Calculations on V_In + H near the interface of a-Al$_{2}$O$_{3}$ on a-In$_{3}$GaZn$_{2}$O$_{8}$ (2.3 Å into the a-In$_{3}$GaZn$_{2}$O$_{8}$ from interface 1) with DFT-r2SCAN (remark: one site in one model; includes a wider rearrangement of the stack; the defect moves or rebonds away from this site; not checked against measurements) yield a binding energy (positive if bound) relative to interstitial H 5.3 Å into the amorphous In3GaZn2O8 (Fermi level at the CBM of amorphous In3GaZn2O8) of 0.67 eV.
Calculations on the isolated neutral S–Cu diatomic system (lowest-energy electronic solution found, classical scattering integral over the repulsive part of the pair potential, energy as E$_{CM}$) with scalar-relativistic ωB97M-V (remark: not checked against measurements) yield a momentum-transfer cross section (at 100 eV) of 2.92 Å², a momentum-transfer cross section (at 300 eV) of 1.77 Å², a momentum-transfer cross section (at 1000 eV) of 0.939 Å² and a momentum-transfer cross section (at 3000 eV) of 0.443 Å².
Calculations on cubic C in Fd$\bar{3}$m (under uniaxial compression along [110], all other stress components relaxed) with RPBE yield a true compressive stress (at 12% compressive strain) of 191.7 GPa, a true compressive stress (at 14% compressive strain) of 237.5 GPa, a true compressive stress (at 16% compressive strain) of 288.2 GPa, a true compressive stress (at 18% compressive strain) of 343.5 GPa, a true compressive stress (at 20% compressive strain) of 399.1 GPa and a true compressive stress (at 22% compressive strain) of 435.6 GPa.
Calculations on diffusion of the interstitial O along the Σ3 (112)[1-10] symmetric tilt grain boundary in CsCl-type RhAl with DFT-r2SCAN (remark: not checked against measurements) yield a segregation energy from the same defect in bulk RhAl (negative if bound) of -1.74 eV.
With rev-vdW-DF2, we obtain for NHN adsorbed on Pt(111) a shortest bond from adsorbate N to surface Pt of 1.97 Å, a N-N bond length within the adsorbate of 1.24 Å and a N-H bond length within the adsorbate of 1.03 Å.
Calculations on a hydroxyl's O at interstitial H (charge -1; with two electrons trapped on metals) in InGaZnO$_{4}$ in a low-density amorphous state at 5.53 g/cm³ with HSE06 ΔSCF on r2SCAN geometries (remark: a learned potential made the glass; without the cell's charged background, about 0.2 eV higher per unit of positive charge; some sites may ionize in a larger cell; some sites aren't minima in HSE06; most sites include a lasting rearrangement of the glass; most sites are probably less stable than at charge +1) yield a core-level O 1s binding-energy shift (relative to its element's mean in the defect-free film, mean over 32 sites) of 1.02 eV, a core-level O 1s binding-energy shift (relative to its element's mean in the defect-free film, lowest of 32 sites) of -0.05 eV, a core-level O 1s binding-energy shift (relative to its element's mean in the defect-free film, highest of 32 sites) of 2.47 eV, a core-level O 1s binding-energy shift (relative to its element's mean in the defect-free film, mean over the 5 sites where it's bonded to 1 Ga and 1 Zn) of 1.33 eV, a core-level O 1s binding-energy shift (relative to its element's mean in the defect-free film, mean over the 3 sites where it's bonded to 2 In) of 0.45 eV and a core-level O 1s binding-energy shift (relative to its element's mean in the defect-free film, mean over the 3 sites where it's bonded to 3 In) of 0.60 eV.
Calculations on scission of surface-bound CCCCC into surface-bound CCCC and a carbon adatom on the Si termination of TaSi$_{2}$(10$\bar{1}$2) with rev-vdW-DF2 (remark: the surface itself rearranges) yield a C-C distance in the transition state (breaking bond) of 2.23 Å, a magnitude of the transition state's imaginary frequency (rigid slab) of 264 cm-1, a net Bader charge on the adsorbate in the transition state of -5.61 e and a zero-point correction to the forward barrier of -0.03 eV.
With DFT-r2SCAN, we obtain for orthorhombic ScPtGa in Pnma (r²SCAN meta-GGA geometry, axes labelled c, a, b from longest to shortest) a ballistic conductance per area (across the (001) plane) of 0.388 ×10¹⁵ S/m², a ballistic conductance per area (across the (100) plane) of 0.646 ×10¹⁵ S/m², a ballistic conductance per area (across the (010) plane) of 0.534 ×10¹⁵ S/m², a ballistic conductance per area (across the (110) plane) of 0.613 ×10¹⁵ S/m², a ballistic conductance per area (across the (101) plane) of 0.594 ×10¹⁵ S/m² and a ballistic conductance per area (across the (011) plane) of 0.508 ×10¹⁵ S/m².
With ωB97X-D3(BJ), we obtain for gaseous GaCl2(NSi2H6)⁺ (doublet, cation of: dichloro(disilylamido)gallium) a zero-point energy of 1.599 eV.
Calculations on an additional C atom in a-W$_{2}$N (ZPE-uncorrected, 1.92, 1.99 and 2.01 Å from nearby tungsten atoms, at the highest TS of one cell's lowest-barrier percolating path) with DFT-r2SCAN (remark: not checked against measurements; the glass itself settled at a site, which makes this unsure; for H in metallic glasses such barriers are mostly above the measured ones; a learned potential made the glass) yield an activation energy of diffusion of 2.53 eV.
With r2SCAN+rVV10, we obtain for the reaction Ru(EtCp)* + H2 → RuH* + EtCpH on methylated amorphous SiO2 (a model of SiOCH), with 2.8 Si-CH3 and 1.4 OH per nm², carrying the product of O-H* + Ru(EtCp)(dmpd) → O-Ru(EtCp)* + Hdmpd (1.45 nm² supercell) (remark: not checked against measurements; one patch of a glass that a learned potential made; the precursor's own reaction is doubtful; the slab may have a lower form) a reaction energy (from the separated reactants to the separated products, with the surface annealed) of 2.91 eV.
Calculations on the reaction CHNH2* → NH2* + CH* on Mo/Si-terminated tetragonal MoSi2(110) with r2SCAN+rVV10//rev-vdW-DF2 (remark: not checked against measurements) yield a reaction energy (each species adsorbed separately) of -1.60 eV.